DFT results

compound, symmetry, system, functional, Bader charge on Br [e], QTAIM atomic basin volume of Br [Å^3]
dinickel silicide (Ni2Si), "Pnma, #62", "interstitial Br atom (Br(i)), most stable site, Br takes a site of Si and pushes that atom out, Br next to 9 Ni and 1 Si, host Si/Ni displaced off the lattice sites", r2SCAN, -0.40, 15.6